Simulation summary

[r²SCAN-L] SnPb5SeTe2S3 in Pm (remark: doubtful: it includes the strain energy of another functional's geometry): mixing enthalpy with respect to Pm SnPb₅SeTe₅ and Pm SnPb₅SeS₅ = 41.47 meV/atom